DFT results

decomposition of adsorbed CH3C(C)CHC(C)CH3 to adsorbed CH3C(C)CH and adsorbed CH3CC on Ru(0001) with 9.8 preadsorbed O atoms per nm², slab area 1.02 × 10⁻¹⁴ cm² per cell | optB88-vdW//rev-vdW-DF2 (remark: the same calculation in rev-vdW-DF2 missed its lab check on clean surfaces' barriers; the barrier may be too high, as the path starts above the reactants' lowest state) | barrier height from the adsorbed reactant to the transition state 2.73 eV | activation barrier for the back reaction starting from separately adsorbed products 1.41 eV | E_TS(covered) − E_TS(clean), both relative to the gas phase 2.47 eV